Calculated properties

When a surface Pt atom (bonded to 9 Pt, and to N of the adsorbate; 0.1 Å above the adsorbate-free surface's top heavy atom; one of 2 alike) beside the adsorbed product of the step Hf(NMe2)4 → Hf(NMe2)3* + NMe2* on bare Pt(111) (coverage 0.94 per nm²) is calculated with r2SCAN on r2SCAN+rVV10 geometries (remark: the program warned about the relaxation's electronic state; the product may have lower forms), the ground-state Bader charge of Pt is 0.12 e, the final-state partial charge on Pt from Bader analysis, including the charge of the core hole is 0.14 e and the initial-state Pt 4f7/2 CLS range over like atoms (max − min) is 0.10 eV.

We ran DFT-r2SCAN on Pt diffusion via vacancies in NbN in P-6m2 (on the Nb sublattice, in a pair with one Nb vacancy) and found that its QTAIM (Bader) net atomic charge of Pt at the saddle point is -0.10 e, its transition-state platinum magnetic moment is 0 Bohr magnetons, its relaxation volume at the saddle point is 0.2 Å^3, its shortest Pt-N interatomic distance at the saddle point is 2.24 Å and its shortest Pt-Nb interatomic distance at the saddle point is 2.66 Å.

We ran DFT-r2SCAN on the Pt_Zr defect in ZrB2 in P6/mmm and found that its Pt Bader charge is -0.48 e, its μ(Pt) is 0 Bohr magnetons, its relaxation volume is 0.9 Å^3 and its shortest Pt-B interatomic distance is 2.27 Å.